{"formula": "orthorhombic ordered Hf0.75Zr1.25Au2In", "sg": "Amm2", "xc": "PBEsol", "longitudinal wave velocity of the polycrystalline aggregate [km/s]": 4.211, "polycrystalline transverse sound velocity [km/s]": 2.205, "Debye temperature (elastic) [K]": 271.9}
{"formula": "Ta3CSe3", "sg": "R-3", "xc": "rVV10", "E_f [eV/atom]": -0.64}
{"formula": "tetragonal CuPdHf2", "sg": "P4/mmm", "case": "(110) facet, 6.9 Å slab", "xc": "HSE06", "vacuum work function [eV]": 3.95}
{"formula": "cubic GaNiFeMn", "sg": "F-43m", "case": "(110) facet, 8.0 Å slab", "xc": "HISS", "computed band gap [eV]": 0.00}
{"formula": "monoclinic GaAlHgSe2Te2", "sg": "C2", "xc": "HSE06", "average bond length from Al to its 4 closest atoms [angstrom]": 2.519}
{"formula": "tetragonal Zn5Zr4Ca", "sg": "P4/mmm", "xc": "r²SCAN", "a [angstrom]": 3.382, "unit-cell edge length c [angstrom]": 16.86, "density [g/cm³]": 6.302, "mean nearest-neighbour distance [angstrom]": 2.887, "min. internuclear distance [angstrom]": 2.822}
{"formula": "HfZr3Zn8", "sg": "P3m1", "case": "neutral Zn vacancy (site 2 of 4), 36-atom cell, from the pure elements", "xc": "MS0", "remark": "doubtful: it includes the strain energy of another functional's geometry", "defect formation energy [eV]": 2.13}
{"formula": "triclinic SnHfLi4Na4O8", "sg": "P-1", "xc": "MACE-MPA-0 (machine-learned potential)", "E_f [eV/atom]": -2.15}